α-cristobalite SiO2(101) with 4.9 single silanols per nm², band of the O-H stretch of OH bonded to Zr (the 2nd highest in wavenumber of 3 such; one mode per cell) at the reacting site before the step Zr-O-H* + HfCl4 → Zr-O-HfCl3* + HCl (earlier: ZrCl4 binds at O-H and loses Cl as HCl, then H2O replaces the grafted group's Cl with OH, releasing HCl (three times)), 1.6 nm² cell by r²SCAN+rVV10 (remark: not checked against measurements) → absolute IR intensity A per cell (E-field perpendicular to the surface) 0.2 km/mol
clean (111) surface of iridium, band of the antisymmetric Ir-O stretch of O bonded to three Ir (2 modes per cell) at the reacting site after the step RuO4 → RuO3* + O*, 1.0 nm² cell by r²SCAN+rVV10 (remark: not checked against measurements; the product may have lower forms) → absolute IR intensity A per cell (E-field perpendicular to the surface) 0.0 km/mol
Si(100)-(2×1), with one NH2 and one H on each dimer, and every NH2 on the same side of the row, band of the Si-N stretch of NH2 bonded to Si (2 modes per cell) at the reacting site before the step N-H* + Hf(NEtMe)4 → N-Hf(NEtMe)3* + HNEtMe, 1.2 nm² cell by DFT-PBEsol (remark: not checked against measurements; rough, from few k-points) → sum of the two in-plane components of the infrared intensity per cell 52 km/mol
Si<sub>0.5</sub>Ge<sub>0.5</sub>(100) surface with OH on the dimer Si and H on the dimer Ge, in a zigzag pattern along each row, band of the bend of GeH bonded to three Si (2 modes per cell) at the reacting site before the step O-H* + MoO2Cl2 → O-MoO2Cl* + HCl, 1.2 nm² cell by rev-vdW-DF2 (remark: not checked against measurements; one random arrangement of the alloy) → absolute IR intensity A per cell (E-field perpendicular to the surface) 1.1 km/mol